Computed values

With r²SCAN+U, we obtain for CoZnHgF6 (space group P-31c, #163) an energy separation to the next valence band of the same spin of 0.00 eV.
Calculations on MgMn2P2O8F2 (space group P1, #1) with r²SCAN+U shifted to the HSE06 gap yield a refractive index n (λ → ∞) of 1.74, an optical permittivity ε_opt of 3.03, a refractive index at 589 nm of 1.79, a birefringence Δn at long wavelengths of 0.122, a birefringence at a wavelength of 589 nm of 0.135 and a constringence of 18.
With DFT (r2SCAN), we obtain for Al5Pd4Sr2 (space group Pnma, #62) a DOS(EF) of 0.33 per eV per atom.
Calculations on HfAg2I8 (space group C2/m, #12) with r²SCAN+rVV10 yield an energy above the ground-state hull of 60 meV per atom, a cohesive energy (E_coh) of 2.74 eV atom⁻¹, a crystal density of 5.28 g/cm^3 and a formation energy E_f calculated with spin–orbit coupling (SOC) of -0.491 eV atom⁻¹.